First-principles data

Crystal, Case, Theory, Remark, Result
GaAs (F-43m) with P on 6.25% of the As sites (1.4×10²¹ cm⁻³), "periodic array of neutral dopants, at the undoped r2SCAN lattice, no spin-orbit coupling", TASK on r2SCAN geometries, not checked against measurements, energy of the L valley above the CBM (undoped) 0.340 eV; dopant-induced change in the L-valley offset from the conduction band edge -0.021 eV
"C-substituted GaP (F-43m, Ga-site dopant fraction 6.25%, dopant concentration 1.5×10²¹ cm⁻³)", "periodic dopants in charge state q = 0, undoped lattice parameters from r2SCAN, w/o SOC", LAK on r2SCAN geometries, not checked against measurements, energy of the L valley above the CBM (undoped) 0.234 eV; energy of the Γ valley above the CBM (undoped) 0.657 eV
"Cd-substituted AlSb (F-43m, Al-site dopant fraction 6.25%, dopant concentration 1.1×10²¹ cm⁻³)", "periodically repeated neutral impurity, at the pure host's r2SCAN+rVV10 lattice constants, SOC not included", TASK on r2SCAN geometries, not checked against measurements, energy of the L valley above the CBM (undoped) 0.373 eV; dopant-induced change in the L-valley offset from the conduction band edge 0.014 eV; energy of the Γ valley above the CBM (undoped) 0.956 eV; shift of the Γ-point conduction band valley relative to EC after doping -0.022 eV
AlSb (F-43m) with Sn on 1.56% of the Al sites (2.7×10²⁰ cm⁻³), "periodic array of neutral dopants, at the undoped r2SCAN+rVV10 lattice, no spin-orbit coupling", DFT (r2SCAN), not checked against measurements, energy of the L valley above the CBM (undoped) 0.229 eV; energy of the Γ valley above the CBM (undoped) 0.626 eV
"Sb-substituted ZnTe (F-43m, Te-site dopant fraction 6.25%, dopant concentration 1.1×10²¹ cm⁻³)", "periodically repeated neutral impurity, at the pure host's r2SCAN+rVV10 lattice constants, SOC not included", HSE06 on r2SCAN geometries, not checked against measurements, energy of the L valley above the CBM (undoped) 0.398 eV; dopant-induced change in the L-valley offset from the conduction band edge -0.031 eV
bulk ZnTe (F-43m) in which 1.56% of the tellurium sites are occupied by phosphorus (impurity density 2.8×10²⁰ cm⁻³), "periodically repeated neutral impurity, at the pure host's r2SCAN+rVV10 lattice constants, SOC not included", DFT (r2SCAN), not checked against measurements, energy of the L valley above the CBM (undoped) 0.355 eV; dopant-induced change in the L-valley offset from the conduction band edge 0.009 eV